Calculated properties

[RPBE] a 5-atom Cu cluster on TiN(111), with a full layer of O in the places of the next N, and H on one O in three, lowest form found, unreacted with the surface (remark: the same calculation in r2SCAN+rVV10 missed its lab check; an idealized termination): formation energy per atom relative to the bulk metal = 1.25 eV, per-atom atomisation energy of the adsorbed cluster into gas-phase atoms, leaving the clean slab = 1.79 eV, energy to split into supported clusters of 3 and 2 atoms = 1.35 eV
[PBEsol] W_6 on Si(111):CH3, one CH3 per outermost Si atom, lowest total energy among the structures sampled, no cluster-surface reaction (remark: the same calculation in r2SCAN+rVV10 missed its lab check): formation energy per atom relative to the bulk metal = 3.73 eV, per-atom atomisation energy of the adsorbed cluster into gas-phase atoms, leaving the clean slab = 5.42 eV
[PBEsol] 4-atom nickel nucleus on the clean monoclinic HfO2(-111) surface, lowest total energy among the structures sampled, no cluster-surface reaction (remark: the same calculation in r2SCAN+rVV10 missed its lab check): formation energy per atom relative to the bulk metal = 1.72 eV, per-atom atomisation energy of the adsorbed cluster into gas-phase atoms, leaving the clean slab = 3.74 eV, energy to split into supported clusters of 2 and 2 atoms = 1.89 eV
[rev-vdW-DF2] Rh_n cluster (n = 4) on silylated α-cristobalite SiO2(101) (OSiMe3 coverage 2.4 nm⁻², OH coverage 2.4 nm⁻²), lowest total energy among the structures sampled, no cluster-surface reaction (remark: the same calculation in r2SCAN+rVV10 missed its lab check; may include a change of the surface itself; an atom lies within the surface; rests on an intact structure that is metastable against reacting with the surface): formation energy per atom relative to the bulk metal = 2.84 eV, per-atom atomisation energy of the adsorbed cluster into gas-phase atoms, leaving the clean slab = 3.28 eV, energy to split into supported clusters of 2 and 2 atoms = 2.92 eV
[PBEsol] 3-atom Cu cluster on the bare, p(2×2)-reconstructed Ge(100) surface with buckled dimers, lowest total energy among the structures sampled, no cluster-surface reaction (remark: the same calculation in r2SCAN+rVV10 missed its lab check; may include a change of the surface itself; an atom lies within the surface): formation energy per atom relative to the bulk metal = 0.66 eV, per-atom atomisation energy of the adsorbed cluster into gas-phase atoms, leaving the clean slab = 3.42 eV
[rev-vdW-DF2] Ir3 cluster on freestanding monolayer MoS2 with one in 16 top S atoms missing, lowest total energy among the structures sampled, no cluster-surface reaction (remark: the same calculation in r2SCAN+rVV10 missed its lab check): formation energy per atom relative to the bulk metal = 2.16 eV, per-atom atomisation energy of the adsorbed cluster into gas-phase atoms, leaving the clean slab = 5.55 eV
[PBEsol] a 2-atom Mo cluster on Si0.5Ge0.5(100)-(2×1), with one H on each dimer atom, lowest form found, including any reaction with the surface (remark: the same calculation in r2SCAN+rVV10 missed its lab check; it reacts with the surface, and a lower structure may well be missing): formation energy per atom relative to the bulk metal = 2.29 eV, per-atom atomisation energy of the adsorbed cluster into gas-phase atoms, leaving the clean slab = 4.83 eV
[r2SCAN+rVV10] 2-atom W nanocluster on β-Si3N4(10-10) whose surface holds 4.5 NH2 and 4.5 NH per nm², lowest total energy among the structures sampled, no cluster-surface reaction (remark: this method missed its lab check; may include a change of the surface itself): formation energy per atom relative to the bulk metal = 5.32 eV, per-atom atomisation energy of the adsorbed cluster into gas-phase atoms, leaving the clean slab = 3.03 eV
[r2SCAN+rVV10] a 3-atom Cu cluster on bare α-MoO3(010), lowest form found, unreacted with the surface (remark: this method missed its lab check; may include a change of the surface itself): formation energy per atom relative to the bulk metal = 1.07 eV, per-atom atomisation energy of the adsorbed cluster into gas-phase atoms, leaving the clean slab = 3.06 eV